First-principles data

Boltzmann transport at a constant relaxation time (r²SCAN's bands fitted to HSE06's, with spin-orbit coupling) predicts that chalcopyrite CdSnP2 (temperature: 600, bands: hse06, doping: 21) has a maximum p-type power factor at 600 K (τ = 10 fs) of 37.8 μW/(cm K²), a (S²σ)_max for hole doping along the highest-PF axis (CRTA, τ = 10 fs, T = 600 K) of 38.1 μW/(cm K²) and a ratio of the maximum p-type power factor along the best axis to the worst-axis power factor at the same carrier concentration and 600 K of 1.0.
Boltzmann transport at a constant relaxation time (r²SCAN's bands fitted to HSE06's, with spin-orbit coupling) predicts that CaBi2Te4 (space group R-3m) (temperature: 600, bands: hse06, doping: 21) has a maximum p-type power factor at 600 K (τ = 10 fs) of 6.8 μW/(cm K²), a (S²σ)_max for hole doping along the highest-PF axis (CRTA, τ = 10 fs, T = 600 K) of 9.4 μW/(cm K²) and a ratio of the maximum p-type power factor along the best axis to the worst-axis power factor at the same carrier concentration and 600 K of 5.5.
Boltzmann transport at a constant relaxation time (r²SCAN's bands fitted to HSE06's, with spin-orbit coupling) gives Bi2SnTe4 (space group R-3m) (temperature: 600, bands: hse06, doping: 20) a maximum p-type power factor at 600 K (τ = 10 fs) of 52.1 μW/(cm K²), a (S²σ)_max for hole doping along the highest-PF axis (CRTA, τ = 10 fs, T = 600 K) of 52.9 μW/(cm K²) and a ratio of the maximum p-type power factor along the best axis to the worst-axis power factor at the same carrier concentration and 600 K of 1.0.